net process consuming one MoO2F2(g) and 3/2 HCHO(g) and producing 3/2 CO2(g), 1/2 H2O(g) and 2 HF(g) per atom of solid Mo deposited | CCSD(T) with measured sublimation enthalpies | reaction enthalpy at 298 K -1.45 eV
reaction RuOF4(g) + 3 CO(g) → Ru(s) + 2 CF2O(g) + CO2(g) | ωB97M(2) with measured sublimation enthalpies (remark: the same calculation in ωB97M-V missed its lab check) | reaction enthalpy at 298 K -5.22 eV
reaction Rh(hfac)(CO)2(g) + 1/2 H2(g) + 2 O2(g) → Rh(s) + CF3CHO(g) + CF2O(g) + 2 CO2(g) + 2 CO(g) + HF(g), hfac: hexafluoroacetylacetonate | ωB97M(2) with measured sublimation enthalpies (remark: the same calculation in ωB97M-V missed its lab check) | reaction enthalpy at 298 K -7.86 eV
the reaction Ta(N(CH3)2)5(g) + 4 SiH3Cl(g) → TaSi2(s) + 2 SiH2Cl2(g) + 5 CH3NCH2(g) + 13/2 H2(g) | ωB97M(2) with measured sublimation enthalpies and rev-vdW-DF2's formation energy of the solid (remark: the same calculation in ωB97M-V missed its lab check) | reaction enthalpy at 298 K 4.77 eV
the reaction IrCl(CO)3(g) → Ir(s) + 1/2 Cl2(g) + 3 CO(g) | ωB97M-V with measured sublimation enthalpies (remark: this method missed its lab check) | reaction enthalpy at 298 K 2.01 eV
reaction Pt(CH3)2(cod)(g) + 2 SiH3Cl(g) → PtSi(s) + SiCl2(g) + 4 C2H2(g) + 5 H2(g) + 2 CH3(g), cod: 1,5-cyclooctadiene | CCSD(T) with measured sublimation enthalpies and rev-vdW-DF2's formation energy of the solid | reaction enthalpy at 298 K 11.06 eV
reaction TiCpCl3(g) + 4 SiH2I2(g) → TiSi2(s) + CpH(g) + 3/2 SiCl2(g) + 1/2 SiI2(g) + 7 HI(g) | ωB97M(2) with measured sublimation enthalpies and rev-vdW-DF2's formation energy of the solid (remark: the same calculation in ωB97M-V missed its lab check) | reaction enthalpy at 298 K 7.67 eV